According to r²SCAN, the recoil ejection of HfF from the surface of a-HfO2 with OH at 6.7 per nm², then fluorine-substituted (F for OH, 1.7 per nm²) (center-of-mass impulse on HfF along the outward normal, with its Hf atom 3.22 Å below the highest atom and 5 Hf-O bonds to the substrate, cell area 1.19 nm², T = 0 K) (remark: not checked against measurements; a learned potential made the glass) has a ΔE for removal of neutral HfF to infinity (all atoms frozen) of 19.77 eV.